B-substituted wurtzite AlN (16.7% cation-site substitution), (0001) growth plane, +2% biaxial strain, disorder represented by a single quasi-random Al₄₀B₈N₄₈ supercell by r²SCAN (remark: the same calculation in r2SCAN+rVV10 missed its lab check) -> optical permittivity perpendicular to c 4.39, optical permittivity along c 4.49
clean Si(001)-2×1, reaction Ge (adatom) + Si (top layer) → Ge (top layer) + Si (adatom) (an adatom's exchange into the top layer), 2.36 nm² cell by RPBE//r2SCAN+rVV10 (remark: not checked against measurements; a bare dimer is flat rather than buckled in some state; a structure isn't fully relaxed; its electronic state is in doubt; the path was followed in a higher electronic state) -> activation barrier 1.33 eV, reverse barrier 0.71 eV
amorphous InGaZnO4 of low density (5.24 g/cm³), O atom (bonded to 1 In and 2 Ga; to 1 In, 2 Ga and 1 Zn without the defect; 2.40 Å from the defect) at an O vacancy holding two H (charge +2; as one H on metal and a hydroxyl; the missing O was bonded to 2 In and 2 Zn; nearest metals In at 2.0 Å, In at 2.2 Å, Zn at 2.2 Å, Zn at 2.3 Å and Ga at 3.4 Å) by LAK on r2SCAN geometries (remark: such values missed their lab check; a learned potential made the glass; the sign means little, as η is near 1) -> quadrupole coupling C_Q of ¹⁷O -4.31 MHz
(101) face of alpha-cristobalite SiO₂ with 2.4 O-bound trimethylsilyl groups and 2.4 OH groups per square nanometre, Cl atom (bonded to B; one of 3 alike) of intact adsorbed BCl3, surface coverage 0.61 nm⁻² by r2SCAN+rVV10 (remark: one of several forms of this termination; at best metastable, as a reacted form is lower) -> bond length Cl-B 1.83 Å, height above the adsorbate-free surface's top heavy atom -1.4 Å
gas-phase DI process e⁻ + TiF₂(NH₃) → 2e⁻ + TiF₂⁺ + NH₃ by r2SCAN-D4//ωB97X-D3(BJ) (remark: not checked against measurements) -> thermochemical threshold energy at 0 K 9.05 eV
dangling bond of C3≡Si• type near the SiO₂ interface with both polar faces of 4H-SiC (model 3), 0.6 Å into the 4H-SiC from interface 1, the Si face, (0001), of 4H-SiC against SiO2, total charge 0, reaction: Si• + H2 → Si-H + H by r2SCAN + transition-state theory with a kT/h prefactor (remark: one path at one site in one model; the released atom ends up bonded, not free; the reactants have a lower arrangement; the same calculation in HSE06 missed its lab check) -> log10 of the zero-point-corrected forward rate per second (at 125 °C) 9.3, log10 of the zero-point-corrected forward rate per second (at 400 °C) 11.0
Zn impurity at the (112̄3) symmetric tilt boundary with [11̄00] tilt axis in hexagonal close-packed Ru, solute swapped for a Ru atom 3.1 Å from the plane of the boundary, one per 0.83 nm² of boundary area by r²SCAN (remark: this method missed its lab check) -> segregation energy from a substitutional site in bulk Ru (negative if bound) -0.30 eV
2H-AlN, RTA solution of the Boltzmann transport equation at 300 K by r2SCAN + Boltzmann transport (3- and 4-phonon and isotope scattering) -> phonon mean free path (below which 10% of the heat is carried) 46 nm, phonon mean free path (below which 50% of the heat is carried) 290 nm, phonon mean free path (below which 90% of the heat is carried) 4600 nm
Si(111), with one H on each top Si atom, etch step F2(g) → F (on its neighbour Si and a further Si) + F (on the site's own Si), with the surface's Si-Si parted (the first reaction of F2 near the Si-Si back bond of (*Si)3SiH), 1.15 nm² cell by r2SCAN+rVV10 (remark: this method missed its lab check on barriers; another bond may react more easily; no saddle was found) -> activation barrier (from the start of the path) 0.00 eV
β-Si₃N₄(0001) with a mixed termination of 6.0 OH nm⁻² and 6.0 NH nm⁻², etch step (*N)2SiF2 + HF(g) + HF(g) → (*N)SiF3 + *NH + HF(g) (HF breaking the Si-N back bond, with a second HF as the proton's relay; once the site has reacted with 1 HF; the site also has a dative bond to *NH2), simulation box with 1.50 nm² in-plane area by HSE06-D3(BJ)//r2SCAN+rVV10 (remark: one edge is a state of the slab's back; the surface is metastable, as it has a lower form) -> calculated gap of the thin slab with its surface states (before the step) 5.01 eV, highest occupied level of the slab (before the step, relative to vacuum) -7.04 eV, lowest unoccupied level of the slab (before the step, relative to vacuum) -2.03 eV
gas-phase ion-pair formation e⁻ + Ru(Me-amd)2(CO)2 → Ru(Me-amd)(CO)2⁺ + Me-amd⁻ + e⁻, Me-amd: N,N'-dimethylacetamidinato by ωB97M-V//ωB97X-D3(BJ) (remark: not checked against measurements; a ground state's spin is unsure) -> thermochemical threshold energy at 0 K 8.42 eV
the reaction Co(CH2CHCH2)(CO)3(g) + 2 SiH3N(CH3)2(g) → CoSi2(s) + CH3CHCH2(g) + 2 HN(CH3)2(g) + 3 CO(g) + 3/2 H2(g) by rev-vdW-DF2 (remark: this method missed its lab check, putting depositions too far uphill) -> electronic reaction energy 0.78 eV, reaction free energy with each gas at 1 bar (200 °C) -2.05 eV, reaction free energy with each gas at 1 bar (300 °C) -2.63 eV, reaction free energy with each gas at 1 bar (400 °C) -3.20 eV